First-principles data

With r²SCAN with independent particles and HSE06's gap, at long wavelengths, we obtain for GaAl₄Sb₅ (Imm2) a zero-frequency birefringence at the independent-particle level of 0.009 and a static refractive index in the independent-particle approximation of 3.24.
With r²SCAN+rVV10 with independent particles and HSE06's gap, at long wavelengths, we obtain for CaMg₂H₆ (P4/mmm) a zero-frequency birefringence at the independent-particle level of 0.051 and a static refractive index in the independent-particle approximation of 1.84.
Calculations on ZnBeTe2 (P-4m2) with r²SCAN+rVV10 with independent particles and HSE06's gap, at long wavelengths yield a zero-frequency birefringence at the independent-particle level of 0.019 and a static refractive index in the independent-particle approximation of 2.68.
With r²SCAN with independent particles and HSE06's gap, at long wavelengths, we obtain for Ga2SeS (P3m1) a zero-frequency birefringence at the independent-particle level of 0.060 and a static refractive index in the independent-particle approximation of 2.62.
With r²SCAN+rVV10 with independent particles and HSE06's gap, at long wavelengths, we obtain for Cu2HgSiTeS3 (Cm) a zero-frequency birefringence at the independent-particle level of 0.192 and a static refractive index in the independent-particle approximation of 2.91.
Calculations on iron(II) titanate (Cc) with r²SCAN+U with independent particles and r²SCAN+U's gap, at long wavelengths yield a zero-frequency birefringence at the independent-particle level of 0.184 and a static refractive index in the independent-particle approximation of 2.45. Experiment gives FeTiO3 (ilmenite, R-3) a refractive index of 2.7 (at 589 nm, in the basal plane).
Calculations on ScCrOS₂ (Pnma) with an independent-particle absorption spectrum (r²SCAN, shifted to HSE06's gap) yield a zero-frequency birefringence at the independent-particle level of 0.220, a static refractive index in the independent-particle approximation of 2.80, an IPA optical dielectric constant of 7.86, a photovoltaic efficiency limit for an absorber thickness of 50 nm of 6.3 % and a theoretical optical absorption edge minus bandgap of 0.29 eV.
Calculations on Rb₄V₂O₇ (C2/m) with r²SCAN+U with independent particles and r²SCAN+U's gap, at long wavelengths yield a zero-frequency birefringence at the independent-particle level of 0.112 and a static refractive index in the independent-particle approximation of 1.83.